crystal & case & functional & remark & result \\
\hline
Si-H scission by HF (aq., Si(SiH$_{3}$)$_{3}$-H cluster for Si) & 2 additional explicit H₂O, etchant at 1 mol L⁻¹, associative reaction path & PBE0-D3(BJ)/SMD//B3LYP-D4 & this method missed its lab check; in ωB97M-V/SMD it lies below a neighboring minimum, so is no barrier from that side & G(TS1) − ΣG(isolated reactants) at 25 °C (Si–F bond formation and 2 H transfers) 115.0 kJ mol⁻¹ \\
F⁻-induced scission of the Si-Cl bond of the halogen-etched Si model cluster Si(SiH$_{3}$)$_{3}$-Cl in water & 1 further explicit water, etchant at 1 mol/L, associative path & ωB97M-V/SMD//B3LYP-D4 & this method missed its lab check; no saddle was found, so a constrained structure stands in for it; with so few waters the separated reactants lie too high, so the etchant seems too reactive & ΔG of TS1 for Si-F bond formation at 25 °C with respect to the separate reactants 22.3 kJ mol⁻¹; G$_{rel}$(TS2) at 25 °C (Si–Cl bond rupture, isolated reactants = 0) -66.8 kJ mol⁻¹ \\
aqueous oxidation of the Si-Ge bond of Si(OH)2-Ge on an edge of a ten-atom cage cut from silicon and capped with H, as on a (100) face, with Si elsewhere (a cluster model of SiGe) by H2O2 & with 3 extra water molecules treated explicitly, 1 mol L⁻¹ etchant, oxidation via a multistep mechanism & ωB97M-V/SMD//B3LYP-D4 & this method missed its lab check; in ωB97M-V/SMD it lies below a neighboring minimum, so is no barrier from that side & ΔG at 25 °C from the separated reactants to the first transition state (Si–O bond formation with hydrogen transfer) 58.7 kJ mol⁻¹ \\
Si-H bond oxidation by H$_{2}$O$_{2}$ together with HF in water, with the Si(OSiH$_{3}$)$_{2}$(SiH$_{3}$)-H cluster representing silicon's native oxide & 3 more explicit waters, c(etchant) = 1 mol/L, etchant preassembled, oxidation in multiple steps & ωB97M-V/C-PCM//B3LYP-D4 & this method missed its lab check; in ωB97M-V/SMD it lies below a neighboring minimum, so is no barrier from that side & ΔG at 25 °C from the separated reactants to the first transition state (Si–O bond formation with hydrogen transfer) 64.2 kJ mol⁻¹ \\
aqueous cleavage of the Si-O bond of Si(CH3)2-O in the ring Si(CH3)2O(SiH2O) (a cluster model of a low-k organosilicate) by water (helped by H3PO4) & 3 additional explicit H₂O, etchant at 1 mol L⁻¹, associative reaction path & r²SCAN-D4/SMD//B3LYP-D4 & this method missed its lab check; in ωB97M-V/SMD it lies below a neighboring minimum, so is no barrier from that side & ΔG of TS1 for Si-O bond formation at 25 °C with respect to the separate reactants 32.8 kJ mol⁻¹ \\
HF$_{2}$⁻-mediated Si–Ge bond scission in the SiGe model cluster SiHF$_{2}$-GeH$_{3}$ in water & 3 additional explicit H₂O, etchant at 1 mol L⁻¹, associative reaction path & PBE0-D3(BJ)/SMD//B3LYP-D4 & this method missed its lab check & ΔG of TS1 for Si-F bond formation at 25 °C with respect to the separate reactants 27.7 kJ mol⁻¹ \\
oxidation of the Ge–Si bond in the SiGe cluster model Ge(OH)F$_{2}$-SiH$_{3}$ by H$_{2}$O$_{2}$ in aqueous solution & with 3 extra water molecules treated explicitly, 1 mol L⁻¹ etchant, oxidation via a multistep mechanism & PBE0-D3(BJ)/SMD//B3LYP-D4 & this method missed its lab check; no saddle was found, so a constrained structure stands in for it & Gibbs energy of the first transition state relative to the separated reactants (Si-O forms, Ge-Si breaks and H transfer, 25 °C) 36.7 kJ/mol \\
oxidation by aqueous ClO⁻ of the Ge–Ge bond in germanium modeled as a GeH(OH)$_{2}$–GeH$_{3}$ cluster & with 3 extra water molecules treated explicitly, 1 mol L⁻¹ etchant, oxidation via a multistep mechanism & LC-ωPBE-D3(BJ)/SMD//B3LYP-D4 & this method missed its lab check; no saddle was found, so a constrained structure stands in for it; in ωB97M-V/SMD it lies below a neighboring minimum, so is no barrier from that side & ΔG of TS1 for Ge-O bond formation at 25 °C with respect to the separate reactants 38.0 kJ mol⁻¹ \\
the aqueous cleavage of the Zn-O bond of Zn(OH)(H2O)2-OZn(OH)(H2O)2 (a cluster model of an oxide of In, Ga, Zn or Sn, such as IGZO or ITO) by H2SO4 & 3 further explicit waters, etchant at 1 mol/L, its parts already together, a path on which the metal first binds the new group & PBE0-D3(BJ)/SMD//B3LYP-D4 & this method missed its lab check; includes the metal's uptake of water; the metal may hold too few waters; forms with a further bridge, which can be much lower, were left out & ΔG of TS1 for Zn-O bond formation at 25 °C with respect to the separate reactants -95.0 kJ mol⁻¹; G$_{rel}$(TS2) at 25 °C (Zn–O bond rupture, isolated reactants = 0) -89.4 kJ mol⁻¹ \\
splitting of the silicon model compound SiF$_{3}$-Si(OH)$_{3}$ at the Si-Si bond by the HF$_{2}$⁻ anion in water & 3 additional explicit H₂O, etchant at 1 mol L⁻¹, associative reaction path & PBE0-D3(BJ)/SMD//B3LYP-D4 & this method missed its lab check; in ωB97M-V/SMD it lies below a neighboring minimum, so is no barrier from that side & ΔG of TS1 for Si-F bond formation at 25 °C with respect to the separate reactants 5.5 kJ mol⁻¹ \\
the aqueous oxidation of the Si-H bond of SiH2(NH2)-H (a cluster model of hydrogen-rich nitride or polysilazane) by peracetic acid & 3 further explicit waters, etchant at 1 mol/L, multistep oxidation & ωB97M-V/SMD//B3LYP-D4 & this method missed its lab check; no saddle was found, so a constrained structure stands in for it & ΔG of TS1 for Si-O bond formation at 25 °C with respect to the separate reactants 38.6 kJ mol⁻¹ \\
H$_{2}$O$_{2}$-driven aqueous oxidation of the Si-C bond of the cluster SiF$_{3}$-CH$_{2}$SiH$_{3}$, modelling SiC or SiCO & with 3 extra water molecules treated explicitly, 1 mol L⁻¹ etchant, oxidation via a multistep mechanism & ωB97M-V/C-PCM//B3LYP-D4 & this method missed its lab check; in ωB97M-V/SMD it lies below a neighboring minimum, so is no barrier from that side & ΔG at 25 °C from the separated reactants to the first transition state (Si–O bond formation with hydrogen transfer) 50.3 kJ mol⁻¹ \\